Within RPBE on rescaled r2SCAN geometries, C migration by the interstitial mechanism in ZrSi2 [Cmcm] (remark: not checked against measurements; the barrier within one plane is at rougher settings; one hop wasn't confirmed by a DFT saddle, so a barrier may be higher) is found to have an energy barrier to diffusion parallel to the (010) plane uncorrected for zero-point vibrations of 1.14 eV and a diffusion barrier in the (010) plane with r2SCAN zero-point correction of 1.10 eV.